At the BLYP+D3(BJ) level, the point defect P_S in AgCuS (silver copper sulfide) (space group Cmcm) (1 out of 8) (remark: doubtful: it includes the strain energy of another functional's geometry) shows an energy of substitution of 1.06 eV.
At the r2SCAN level, SnGe5Si8 (space group Cm) shows a cell parameter a of 17.26 Å, a length of lattice vector b of 3.955 Å and a lattice parameter c of 9.686 Å.
At the PET-OMAD-S (machine-learned potential) level, intermetallic SrAg4 (space group I4/mmm) shows a volume per atom of 22.2 Å3/atom.
According to LDA, the point defect V_In[0] in intermetallic Y6PtIn2 (space group P-62m) (27-atom supercell) has a DOS near EF (about ±0.4 eV) of 1.432 states/eV per atom.
At the PET-OMat-S (machine-learned potential) level, BaCoSe2O8 (space group C2/m) shows a volume per atom of 16.0 Å3/atom.
At the r2SCAN level, the (11-20) surface of Cr2ZnC (space group R-3m) (7.0 Å film) shows an average nearest-neighbour interatomic distance of 2.116 Å, a slab thickness between the outermost nuclei of 5.898 Å and a shortest nearest-neighbor distance of 1.936 Å.
According to r2SCAN, a (001)-oriented surface of Y2Ta2C3 (yttrium tantalum carbide) (space group C2/m) (film thickness 5.4 Å) has a DOS near EF (about ±0.2 eV) of 0.630 states/eV per atom.
At the r²SCAN+rVV10 level, a neutral Fe vacancy (next to 3 Fe and 7 Ga) in ScFe5Ga7 (space group Cm) (26-atom cell, from the pure elements) (remark: doubtful: it includes the strain energy of another functional's geometry) shows a defect formation enthalpy ΔHf of 1.29 eV.
According to N12-SX, the (11-20) surface of SrAuAs (space group P-6m2) (8.9 Å film) has a computed smallest direct gap of 0.798 eV.
According to HSE06, a (010)-oriented surface of ordered In0.25Al0.75P (space group Cm) (film thickness 9.8 Å) has a computed band-gap energy of 2.42 eV.
According to HSE06, the (001) surface of Ta2RuSi2 (space group C2/m) (7.9 Å film) (remark: doubtful: it includes the strain energy of another functional's geometry) has a surface energy of 2.86 J/m2.
According to r2SCAN, the point defect P_V[0] (site 2 of 2) in VPO4F (space group P-1) (28-atom supercell) has an average outward breathing displacement of the defect's nearest neighbours of -0.215 Å and a maximum change in position of a host atom of 0.292 Å.